First-principles data

crystal, symmetry, case, method, remark, result
cubic InP, No. 216, "(111)[11-2] shear with a fixed superimposed hydrostatic pressure of 8 GPa, other stresses relaxed to their hydrostatic values, stress and strain in excess of the hydrostatic preload", DFT-PBEsol, -, Cauchy shear stress at 1.4% shear strain 0.32 GPa; Cauchy shear stress at 3.5% shear strain 0.73 GPa; Cauchy shear stress at 7% shear strain 1.34 GPa; Cauchy shear stress at 10.5% shear strain 1.81 GPa; Cauchy shear stress at 14% shear strain 2.17 GPa; Cauchy shear stress at 17.5% shear strain 2.41 GPa
Ge, No. 227, "periodically ordered alloy containing 1 Mg_Ge per 16 Ge lattice sites, F-43m Ge15Mg cell, zero net charge, (111)[11-2] shear deformation with all other strains free to relax", DFT-r2SCAN, -, Cauchy shear stress at 21% shear strain 4.42 GPa; Cauchy shear stress at 24.5% shear strain 4.65 GPa; Cauchy shear stress at 25.8% shear strain 4.66 GPa; Cauchy shear stress at 28% shear strain 4.62 GPa; Cauchy shear stress at 31.5% shear strain 4.54 GPa
cubic Ta, No. 229, "(001)[100] shear loading, all other σij = 0", DFT-r2SCAN, -, Cauchy shear stress at 21% shear strain 13.2 GPa; Cauchy shear stress at 21.9% shear strain 13.5 GPa; Cauchy shear stress at 22.3% shear strain 13.4 GPa
tetragonal MoSi2, No. 139, "C11b phase, sheared on the (110) plane in the [1-11] direction with the other stresses relaxed, hydrostatic pressure fixed at 4 GPa, stress and strain measured from the hydrostatically loaded state", RPBE, -, Cauchy shear stress at 21% shear strain 27.8 GPa; Cauchy shear stress at 24.5% shear strain 28.8 GPa; Cauchy shear stress at 28% shear strain 28.4 GPa; Cauchy shear stress at 31.5% shear strain 26.3 GPa
cubic AlNi, No. 221, "(123)[11-1] shear loading, all other σij = 0", DFT-r2SCAN, -, Cauchy shear stress at 21% shear strain 11.1 GPa; Cauchy shear stress at 24.5% shear strain 11.9 GPa; Cauchy shear stress at 27% shear strain 12.2 GPa; Cauchy shear stress at 28% shear strain 12.1 GPa; Cauchy shear stress at 29.8% shear strain 11.9 GPa; Cauchy shear stress at 31.5% shear strain 11.2 GPa
trigonal O2Si, No. 152, "low-quartz structure, shear plane (01-11), shear direction [2-1-10], all other stresses zero", RPBE, "the indices depend on the axes' setting, which may be turned 180° about c from the usual one", Cauchy shear stress at 33.2% shear strain 13.8 GPa; Cauchy shear stress at 35% shear strain 13.5 GPa
hexagonal AlN, No. 186, "wurtzite, (10-10)[0001] shear, all other stress components relaxed", RPBE, past the first instability in r2SCAN, Cauchy shear stress at 28% shear strain 26.3 GPa; Cauchy shear stress at 30.6% shear strain 27.0 GPa; Cauchy shear stress at 31.5% shear strain 27.2 GPa; Cauchy shear stress at 33.2% shear strain 26.2 GPa
Si, Fd-3m, "ordered alloy with Sn on 1 of 32 Si sites, neutral Si31Sn cell of symmetry I-43m, in shear on (111) along [11-2], other stresses relaxed", RPBE, -, Cauchy shear stress at 21% shear strain 6.83 GPa; Cauchy shear stress at 24.5% shear strain 7.11 GPa; Cauchy shear stress at 28% shear strain 7.28 GPa; Cauchy shear stress at 31.5% shear strain 7.26 GPa; Cauchy shear stress at 35% shear strain 6.92 GPa
cubic Mo, No. 229, "(110)[1-11] shear loading, all other σij = 0", RPBE, -, Cauchy shear stress at 1.4% shear strain 1.75 GPa; Cauchy shear stress at 3.5% shear strain 4.36 GPa; Cauchy shear stress at 7% shear strain 8.33 GPa; Cauchy shear stress at 10.5% shear strain 11.6 GPa; Cauchy shear stress at 14% shear strain 13.8 GPa; Cauchy shear stress at 17.5% shear strain 14.9 GPa
AsGa, No. 216, "periodically ordered alloy containing 1 Mg_Ga per 8 Ga lattice sites, F-43m Ga7MgAs8 cell, zero net charge, (111)[11-2] shear deformation with all other strains free to relax", DFT-r2SCAN, -, Cauchy shear stress at 1.4% shear strain 0.34 GPa; Cauchy shear stress at 3.5% shear strain 0.85 GPa; Cauchy shear stress at 7% shear strain 1.67 GPa; Cauchy shear stress at 10.5% shear strain 2.45 GPa; Cauchy shear stress at 14% shear strain 3.14 GPa; Cauchy shear stress at 17.5% shear strain 3.73 GPa
hexagonal B2Zr, No. 191, "AlB2-type, (11-20)[0001] shear, other stress components relaxed", DFT-PBEsol, -, Cauchy shear stress at 21% shear strain 45.8 GPa
orthorhombic Si2Ti, No. 70, "C54 phase, b < a < c, (001)[010] shear, all other stress components relaxed", DFT-r2SCAN, past the first instability in r2SCAN, Cauchy shear stress at 24.5% shear strain 22.4 GPa; Cauchy shear stress at 28% shear strain 21.9 GPa
cubic CeO2, No. 225, "CaF2-type, under pure shear stress on (001) along [110]", DFT-PBEsol, -, Cauchy shear stress at 1.4% shear strain 0.82 GPa; Cauchy shear stress at 3.5% shear strain 2.06 GPa; Cauchy shear stress at 7% shear strain 4.04 GPa; Cauchy shear stress at 10.5% shear strain 5.90 GPa; Cauchy shear stress at 14% shear strain 7.56 GPa; Cauchy shear stress at 17.5% shear strain 8.98 GPa
cubic Cu, No. 225, "(001)[110] shear loading, all other σij = 0", DFT-PBEsol, -, Cauchy shear stress at 1.4% shear strain 1.29 GPa; Cauchy shear stress at 3.5% shear strain 3.17 GPa; Cauchy shear stress at 7% shear strain 5.94 GPa; Cauchy shear stress at 10.5% shear strain 8.06 GPa; Cauchy shear stress at 14% shear strain 9.46 GPa
MgO, Fm-3m, "in shear on (110) along [001], other stresses relaxed", RPBE, -, Cauchy shear stress at 21% shear strain 28.2 GPa; Cauchy shear stress at 24.5% shear strain 32.2 GPa; Cauchy shear stress at 28% shear strain 35.6 GPa
GaN, No. 186, "periodically ordered alloy containing 1 In_Ga per 2 Ga lattice sites, wurtzite phase, neutral P3m1 GaInN2 cell with complete (0001) layers of In, sheared on the (10-10) plane in the [-12-10] direction, remaining stresses relaxed to zero", DFT-PBEsol, -, Cauchy shear stress at 21% shear strain 11.3 GPa; Cauchy shear stress at 24.5% shear strain 11.8 GPa; Cauchy shear stress at 28% shear strain 11.6 GPa; Cauchy shear stress at 31.5% shear strain 10.5 GPa
PtAl2, Fm-3m, "fluorite-type structure, in shear on (001) along [100], other stresses relaxed", DFT-r2SCAN, -, Cauchy shear stress at 1.4% shear strain 0.72 GPa; Cauchy shear stress at 3.5% shear strain 1.73 GPa; Cauchy shear stress at 7% shear strain 2.83 GPa; Cauchy shear stress at 8.8% shear strain 3.29 GPa
cubic AlRh, No. 221, "(112)[-1-11] shear loading, all other σij = 0", DFT-PBEsol, -, Cauchy shear stress at 1.4% shear strain 1.40 GPa; Cauchy shear stress at 3.5% shear strain 2.86 GPa; Cauchy shear stress at 7% shear strain 4.22 GPa; Cauchy shear stress at 10.5% shear strain 5.95 GPa; Cauchy shear stress at 14% shear strain 7.62 GPa; Cauchy shear stress at 17.5% shear strain 9.20 GPa
LiTaO3, R3c, "LiNbO3-type structure, in shear on (11-20) along [1-100], other stresses relaxed", RPBE, -, Cauchy shear stress at 1.4% shear strain 1.07 GPa; Cauchy shear stress at 3.5% shear strain 2.62 GPa; Cauchy shear stress at 7% shear strain 4.89 GPa; Cauchy shear stress at 10.5% shear strain 6.47 GPa; Cauchy shear stress at 12.2% shear strain 6.84 GPa; Cauchy shear stress at 13% shear strain 6.87 GPa
cubic Pt, No. 225, "(001)[100] shear loading, all other σij = 0", DFT-r2SCAN, "a lower, probably false magnetic state was set aside; so low a stress is rough, and there may be a later peak; sensitive to the electronic smearing", Cauchy shear stress at 5.2% shear strain 1.43 GPa; Cauchy shear stress at 7% shear strain 1.25 GPa; Cauchy shear stress at 10.5% shear strain -0.71 GPa
hexagonal OZn, No. 186, "wurtzite, (10-11)[-12-10] shear, all other stress components relaxed", DFT-r2SCAN, -, Cauchy shear stress at 21% shear strain 7.19 GPa; Cauchy shear stress at 24.5% shear strain 7.88 GPa; Cauchy shear stress at 26.4% shear strain 7.99 GPa; Cauchy shear stress at 28% shear strain 7.95 GPa; Cauchy shear stress at 28.9% shear strain 7.69 GPa; Cauchy shear stress at 29.8% shear strain 7.35 GPa
C, Fd-3m, "ordered alloy with N on 1 of 16 C sites, neutral C15N cell of symmetry R3m, in shear on (111) along [11-2], other stresses relaxed", DFT-PBEsol, "may be of another magnetic state; the cell distorts with no load, and only one orientation of that was followed", Cauchy shear stress at 8.3% shear strain 28.1 GPa
cubic Rh, No. 225, "shear plane (111), shear direction [11-2], isotropic tension held at 2 GPa, remaining stresses relaxed, with the hydrostatically expanded crystal as the stress and strain reference", DFT-r2SCAN, -, Cauchy shear stress at 1.4% shear strain 1.94 GPa; Cauchy shear stress at 3.5% shear strain 4.66 GPa; Cauchy shear stress at 7% shear strain 8.48 GPa; Cauchy shear stress at 10.5% shear strain 11.1 GPa; Cauchy shear stress at 12.2% shear strain 11.8 GPa; Cauchy shear stress at 14% shear strain 12.1 GPa
cubic Al, No. 225, "(111)[-1-12] shear loading, all other σij = 0", DFT-PBEsol, past the first instability in r2SCAN, Cauchy shear stress at 17.5% shear strain 4.98 GPa; Cauchy shear stress at 21% shear strain 5.29 GPa; Cauchy shear stress at 22.7% shear strain 5.30 GPa; Cauchy shear stress at 24.5% shear strain 5.28 GPa; Cauchy shear stress at 28% shear strain 5.06 GPa
hexagonal N4Si3, No. 176, "β-Si3N4 prototype, sheared along [-12-10] on (0001), all other stresses zero", RPBE, -, Cauchy shear stress at 1.4% shear strain 1.41 GPa; Cauchy shear stress at 3.5% shear strain 3.51 GPa; Cauchy shear stress at 7% shear strain 6.97 GPa; Cauchy shear stress at 10.5% shear strain 10.4 GPa; Cauchy shear stress at 14% shear strain 13.6 GPa; Cauchy shear stress at 17.5% shear strain 16.8 GPa
tetragonal Si2W, No. 139, "C11b structure, (011)[100] shear, all other stress components relaxed", RPBE, past the first instability in r2SCAN, Cauchy shear stress at 17.5% shear strain 24.9 GPa; Cauchy shear stress at 19.2% shear strain 24.1 GPa; Cauchy shear stress at 21% shear strain 22.5 GPa
TiN, Fm-3m, "under a constant hydrostatic pressure of 4 GPa, in shear on (110) along [1-10], other stresses relaxed, stress and strain counted from the hydrostatic state", DFT-PBEsol, past the first instability in r2SCAN, Cauchy shear stress at 14% shear strain 31.5 GPa; Cauchy shear stress at 17.5% shear strain 34.3 GPa; Cauchy shear stress at 21% shear strain 34.9 GPa; Cauchy shear stress at 24.5% shear strain 34.2 GPa; Cauchy shear stress at 28% shear strain 32.7 GPa
cubic Fe, No. 229, "(001)[100] shear loading, all other σij = 0", RPBE, functionals differ widely for this metal, Cauchy shear stress at 15.8% shear strain 12.7 GPa; Cauchy shear stress at 16.3% shear strain 12.7 GPa; Cauchy shear stress at 16.6% shear strain 12.7 GPa; Cauchy shear stress at 17.1% shear strain 12.3 GPa
hexagonal CW, No. 187, "WC-type, (10-10)[-12-10] shear, other stress components relaxed", RPBE, -, Cauchy shear stress at 21% shear strain 38.0 GPa; Cauchy shear stress at 24.5% shear strain 40.1 GPa; Cauchy shear stress at 28% shear strain 40.5 GPa; Cauchy shear stress at 31.5% shear strain 39.3 GPa
cubic Ir, No. 225, "(110)[001] shear loading, all other σij = 0", DFT-PBEsol, -, Cauchy shear stress at 1.4% shear strain 3.96 GPa; Cauchy shear stress at 3.5% shear strain 9.83 GPa; Cauchy shear stress at 7% shear strain 19.2 GPa; Cauchy shear stress at 10.5% shear strain 27.8 GPa
rhombohedral Al2O3, No. 167, "corundum lattice, sheared along [01-1-1] on the (01-12) plane, remaining stresses kept at zero", RPBE, -, Cauchy shear stress at 21% shear strain 30.0 GPa; Cauchy shear stress at 24.5% shear strain 32.1 GPa; Cauchy shear stress at 25.4% shear strain 32.1 GPa
cubic AlRu, No. 221, "(110)[001] shear with a fixed superimposed hydrostatic pressure of 4 GPa, other stresses relaxed to their hydrostatic values, stress and strain in excess of the hydrostatic preload", RPBE, past the first instability in r2SCAN, Cauchy shear stress at 21% shear strain 17.4 GPa; Cauchy shear stress at 22.7% shear strain 17.5 GPa; Cauchy shear stress at 24.5% shear strain 17.4 GPa; Cauchy shear stress at 28% shear strain 16.9 GPa